DFT results

| formula | symmetry | functional | result |
|---|---|---|---|
| YAg2SnS4 | P2/m | DFT-r2SCAN | elastic constant (C44) 30.7 GPa; elastic constant (C55) 19.6 GPa; elastic constant (C66) 18.3 GPa; elastic constant (C15) 1.0 GPa; elastic constant (C25) -0.8 GPa; elastic constant (C35) -9.3 GPa |
| orthorhombic Cs$_5$AsSe$_4$F$_2$ | Amm2 | r2SCAN+rVV10 | electron mass (along a) 0.69 m_e; electron mass (along b) 1.0 m_e; electron mass (along c) 1.2 m_e |
| orthorhombic SrYPd$_2$Al$_4$ | Amm2 | DFT-r2SCAN | electrons per atom (filled shells, Y 4d) 2.0; band centre from the Fermi level (filled shells, Y 4d) -2.05 eV; electrons per atom (filled shells, Pd 4d) 9.3; band centre from the Fermi level (filled shells, Pd 4d) -3.98 eV; electrons per atom (filled shells, Al 3p) 2.3; band centre from the Fermi level (filled shells, Al 3p) -2.66 eV |
| Ti2ZnIn | I4/mmm | DFT-r2SCAN | formation energy -0.28 eV/atom |
| orthorhombic CoCrO$_4$ | Pnma | r2SCAN+U | distance to the next valence band of its spin 0.06 eV |
| cubic ScPd$_2$Ga | Fm$\bar{3}$m | DFT-r2SCAN | absorption of a small sphere in water (400 to 700 nm) 24 μm²/μm³; absorption of a small sphere in water (700 to 1350 nm) 5.5 μm²/μm³ |
| orthorhombic KEr$_2$CuSe$_4$ | Cmcm | DFT-r2SCAN | quadrupole coupling size (Cu) 14.1 MHz; highest NQR line (Cu) 7.92 MHz |
| trigonal NaMnAlF$_6$ | P$\bar{3}$1c | r2SCAN+U | mean electron effective mass 0.59 m_e |
| orthorhombic V$_3$W$_2$Cr | Cmmm | DFT-r2SCAN | states at the Fermi level per eV per atom of its element (V 3d) 0.76; states at the Fermi level per eV per atom of its element (W 5d) 0.43; states at the Fermi level per eV per atom of its element (Cr 3d) 0.79 |
| trigonal Ba$_3$MgSi$_2$O$_8$ | P$\bar{3}$ | r2SCAN shifted to the HSE06 gap | refractive index at long wavelengths 1.78; electronic permittivity 3.16; refractive index at 589 nm 1.80; birefringence at long wavelengths 0.013; birefringence at 589 nm 0.014; Abbe number 59 |
| SrScAu4Zn2 | R-3m | DFT-r2SCAN | formation energy -0.57 eV/atom |
| triclinic PdC$_8$O$_2$N$_2$H$_{10}$I$_2$ | P$\bar{1}$ | r2SCAN+rVV10 | mean Bader charge (N) -1.35 e; mean Bader charge (H) 0.11 e; mean Bader charge (Pd) 0.34 e; mean Bader charge (C) 0.54 e; mean Bader charge (O) -1.15 e; mean Bader charge (I) -0.38 e |
| rhombohedral Sc$_2$ZrRh$_4$Zn | R$\bar{3}$m | DFT-r2SCAN | formation energy -0.93 eV/atom |
| RbKN2H4 | Pm | r2SCAN+rVV10 | electron mass (at 2° from a) 0.38 m_e; electron mass (at 2° from the normal to the ab plane) 0.44 m_e; electron mass (along b) 0.50 m_e |
| L12 TaCo3 | Pm-3m | DFT-r2SCAN | absorption of a small sphere in water (400 to 700 nm) 6.3 μm²/μm³; absorption of a small sphere in water (700 to 1350 nm) 2.3 μm²/μm³ |
| trigonal TlBiCoCl$_6$ | P312 | r2SCAN+U+rVV10 | effective density of valence states at 300 K 2.5e+19 per cm³; distance to the next valence band of its spin 0.51 eV; distance to the valence top of the other spin 0.19 eV |